PBE0-D3(BJ)/SMD//B3LYP-D4 gives Si(CH3)(OH)2–OH + H3PO4 (aqueous Si–O cleavage, low-k organosilicate cluster model) (3 further explicit waters, etchant at 1 mol/L, an alternative to the lowest path found, associative path) (remark: this method missed its lab check) an activation free energy at 25 °C (largest rise from the reactants or any earlier minimum) of 76.0 kJ mol⁻¹.
PBE0-D3(BJ)/SMD//B3LYP-D4 predicts that H3PO4-induced splitting of Si(CH3)(NH2)2-NHSiH3 (SiCN model cluster) at its Si–N bond under aqueous conditions (3 further explicit waters, etchant at 1 mol/L, an alternative to the lowest path found, associative path) (remark: this method missed its lab check; ωB97M-V's Si-N barriers are far below those from measured etch rates) has an activation free energy at 25 °C (largest rise from the reactants or any earlier minimum) of 60.4 kJ mol⁻¹.
ωB97M-V/C-PCM//B3LYP-D4 gives Si(OSiH3)2(CH3)–OSiH3 + H2SO4 (aqueous Si–O cleavage, low-k organosilicate cluster model) (3 further explicit waters, etchant at 1 mol/L, its parts already together, associative path) (remark: this method missed its lab check) an activation free energy at 25 °C (largest rise from the reactants or any earlier minimum) of 80.1 kJ mol⁻¹ and a log10 k (Eyring, per bond, k in s⁻¹, 25 °C, 1 M preassociated etchant) of -1.2.
PBE0-D3(BJ)/SMD//B3LYP-D4 gives Al silicate Al-O scission by H2PO4⁻ (Al(OH)2(H2O)-OSi(OH)3 cluster, aqueous phase) (3 further explicit waters, etchant at 1 mol/L, a path on which the metal first binds the new group) (remark: this method missed its lab check; the metal has fewer neighbors than in many solids, so may react far more easily than its film; the metal may hold too few waters; ωB97M-V's barriers on metals are below measured ones; forms with a further bridge, which can be much lower, were left out) an activation free energy at 25 °C (largest rise from the reactants or any earlier minimum) of 48.0 kJ mol⁻¹ and a log10 of the Eyring rate constant per bond (s⁻¹) at 25 °C and 1 M etchant of 4.4.
ωB97M-V/C-PCM//B3LYP-D4 predicts that the aqueous cleavage of the Si-O bond of Si(OSiH3)(OH)2-OSiH3 (a cluster model of SiO2) by HF with HCl (3 further explicit waters, etchant at 1 mol/L, its parts already together, associative path) (remark: this method missed its lab check) has an activation free energy at 25 °C (largest rise from the reactants or any earlier minimum) of 62.7 kJ mol⁻¹ and a log10 k (Eyring, per bond, k in s⁻¹, 25 °C, 1 M preassociated etchant) of 1.8.
LC-ωPBE-D3(BJ)/SMD//B3LYP-D4 gives the aqueous cleavage of the Si-Si bond of SiF-Si under the dimer of a nine-atom cage cut from Si(100) and capped with H (a cluster model of silicon) by F⁻ (3 further explicit waters, etchant at 1 mol/L, associative path) (remark: this method missed its lab check; rough, as its top isn't a saddle) an activation free energy at 25 °C (largest rise from the reactants or any earlier minimum) of 95.9 kJ mol⁻¹ and a log10 of the Eyring rate constant per bond (s⁻¹) at 25 °C and 1 M etchant of -4.0.
PBE0-D3(BJ)/SMD//B3LYP-D4 gives Si–N bond rupture upon H3PO4 attack on the silicon nitride model compound Si(NHSiH3)2F-NHSiH3 in aqueous media (3 further explicit waters, etchant at 1 mol/L, an alternative to the lowest path found, associative path) (remark: this method missed its lab check; ωB97M-V's Si-N barriers are far below those from measured etch rates) an activation free energy at 25 °C (largest rise from the reactants or any earlier minimum) of 47.8 kJ mol⁻¹.
LC-ωPBE-D3(BJ)/SMD//B3LYP-D4 gives the aqueous cleavage of the Si-N bond of Si(NH2)3-NHSiH3 (a cluster model of silicon nitride) by HCl (3 further explicit waters, etchant at 1 mol/L, its parts already together, associative path) (remark: this method missed its lab check; probably overstates the barrier, as another protonated group would leave first; ωB97M-V's Si-N barriers are far below those from measured etch rates) an effective activation Gibbs energy at 25 °C (maximum rise above the lowest preceding minimum, reactants and off-path minima included) of 141.0 kJ mol⁻¹ and a log10 k (Eyring, per bond, k in s⁻¹, 25 °C, 1 M preassociated etchant) of -11.9.
PBE0-D3(BJ)/SMD//B3LYP-D4 gives the aqueous cleavage of the Si-O bond of Si(CH3)3-OSi(OH)3 (a cluster model of a silylated oxide or low-k film) by H3PO4 with H3O⁺ (3 further explicit waters, etchant at 1 mol/L, its parts already together, direct path with no adduct) (remark: this method missed its lab check) an activation free energy at 25 °C (largest rise from the reactants or any earlier minimum) of 100.0 kJ mol⁻¹ and a log10 k (Eyring, per bond, k in s⁻¹, 25 °C, 1 M preassociated etchant) of -4.7.
PBE0-D3(BJ)/SMD//B3LYP-D4 predicts that HF-induced splitting of Si(OSiH3)(OH)2-OSiH3 (SiO2 model cluster) at its Si–O bond under aqueous conditions (1 further explicit water, etchant at 1 mol/L, an alternative to the lowest path found, associative path) (remark: this method missed its lab check) has an activation free energy at 25 °C (largest rise from the reactants or any earlier minimum) of 86.8 kJ mol⁻¹.
LC-ωPBE-D3(BJ)/SMD//B3LYP-D4 predicts that Si–C bond oxidation by H2O2 in aqueous solution for the SiF3-CH3 cluster model of low-k organosilicate glass (3 further explicit waters, etchant at 1 mol/L, multistep oxidation) (remark: this method missed its lab check) has an activation free energy at 25 °C (largest rise from the reactants or any earlier minimum) of 163.1 kJ mol⁻¹ and a log10 of the Eyring rate constant per bond (s⁻¹) at 25 °C and 1 M etchant of -15.8.
LC-ωPBE-D3(BJ)/SMD//B3LYP-D4 predicts that Si-Si bond cleavage in Si(OH)F2-SiH3 (a cluster model of silicon) by OH⁻ in aqueous solution (3 further explicit waters, etchant at 1 mol/L, associative path) (remark: this method missed its lab check) has an activation free energy at 25 °C (largest rise from the reactants or any earlier minimum) of 65.4 kJ mol⁻¹ and a log10 of the Eyring rate constant per bond (s⁻¹) at 25 °C and 1 M etchant of 1.3.
ωB97M-V/SMD//B3LYP-D4 predicts that the breaking in water of the silicon–oxygen bond of Si(OSiH3)2(OH)-OSiH3, a cluster mimicking SiO2, by NH2OH binding through its own oxygen (3 further explicit waters, etchant at 1 mol/L, an alternative to the lowest path found, associative path) (remark: this method missed its lab check) has an activation free energy at 25 °C (largest rise from the reactants or any earlier minimum) of 90.6 kJ mol⁻¹.
r2SCAN-D4/SMD//B3LYP-D4 predicts that the aqueous cleavage of the Si-O bond of Si(CH3)2(OSi(CH3)3)-OSi(CH3)3 by acid hydrolysis with H3O⁺ (3 further explicit waters, etchant at 1 mol/L, direct path with no adduct) (remark: this method missed its lab check; the vibrations don't confirm a saddle; probably too high, as the hydronium must stay beside the bond) has an activation free energy at 25 °C (largest rise from the reactants or any earlier minimum) of 91.6 kJ mol⁻¹ and a log10 of the Eyring rate constant per bond (s⁻¹) at 25 °C and 1 M etchant of -3.3.
LC-ωPBE-D3(BJ)/SMD//B3LYP-D4 predicts that the aqueous oxidation of the Ge-Ge bond of GeH(GeH3)(SiH3)-GeH3 (a cluster model of SiGe) by peracetic acid (3 further explicit waters, etchant at 1 mol/L, one-step oxidation) (remark: this method missed its lab check; B3LYP-D4 and ωB97M-V disagree, so the saddle may be misplaced; ωB97M-V's barriers for Ge and SiGe are far above those from measured etch rates) has an activation free energy at 25 °C (largest rise from the reactants or any earlier minimum) of 182.2 kJ mol⁻¹ and a log10 of the Eyring rate constant per bond (s⁻¹) at 25 °C and 1 M etchant of -19.1.
LC-ωPBE-D3(BJ)/SMD//B3LYP-D4 gives the aqueous cleavage of the Sn-O bond of Sn(OH)3-OSi(OH)3 (a cluster model of a silicate of Sn) by water (3 further explicit waters, in pure water, hydrolysis) (remark: this method missed its lab check; rough, as its top isn't a saddle; the metal has fewer neighbors than in many solids, so may react far more easily than its film; the metal may hold too few waters; ωB97M-V's barriers on metals are below measured ones; forms with a further bridge, which can be much lower, were left out) an activation free energy at 25 °C (largest rise from the reactants or any earlier minimum) of 46.0 kJ mol⁻¹ and a log10 of the Eyring rate constant per bond (s⁻¹) in pure water at 25 °C of 4.7.